Calculated properties

## AgGaSeTe (Cm), (010) surface, 7.9 Å film
PBEsol results
remark: doubtful: the cells may differ in a second way, such as a distortion that only some of them made, so their differences needn't come from the stated change
DOS within ~0.2 eV of EF: 0.186 states/eV per atom

## rock-salt cadmium(II) oxide
PBEsol results
DOS within ~0.2 eV of EF: 0.238 states/eV per atom
average band velocity magnitude at EF: 2.279 10⁵ m/s

## GeSSe (P2₁/m), nanosheet, 2L
PBE+D3(BJ) results
DOS within ~0.2 eV of EF: 0.122 states/eV per atom

## Al₃Ag (Pm-3m), (111) face, thickness t = 11.6 Å
r²SCAN results
DOS within ~0.2 eV of EF: 0.394 states/eV per atom

## LaY (P6₃/mmc)
PBEsol results
DOS within ~0.2 eV of EF: 1.398 states/eV per atom
average band velocity magnitude at EF: 2.840 10⁵ m/s

## Ni₉Al₂Ge (P-3m1), (0001) face, thickness t = 6.1 Å
r²SCAN results
DOS within ~0.2 eV of EF: 0.824 states/eV per atom
electron spin polarization in an energy window around EF: -51.03 %
maximum atom-resolved spin moment: 0.457 Bohr magnetons

## vanadium(IV) oxide (VO₂), thin (100)-oriented layer, ~11 Å thick, outermost O replaced by Se
PBE results
DOS within ~0.2 eV of EF: 0.439 states/eV per atom
electron spin polarization in an energy window around EF: 75.06 %
maximum atom-resolved spin moment: 1.249 Bohr magnetons

## AlSb (I-4m2), (100) surface, 8.2 Å film
r²SCAN results
DOS within ~0.2 eV of EF: 0.419 states/eV per atom

## FeB-type titanium monosilicide (Pnma), (010) face, thickness t = 5.4 Å
PBE results
DOS within ~0.2 eV of EF: 0.592 states/eV per atom

## CuAu-type NaBi, (110) face, thickness t = 14.4 Å
r2SCAN+D4 results
DOS within ~0.2 eV of EF: 0.421 states/eV per atom

## HfSnTe₃S (Pm), nanosheet, 2L
LDA results
remark: doubtful
DOS within ~0.2 eV of EF: 0.264 states/eV per atom

## antimony tritelluride (Sb₂Te₃) (Immm), (100) face, thickness t = 6.5 Å
PBEsol results
remark: doubtful
DOS within ~0.2 eV of EF: 0.432 states/eV per atom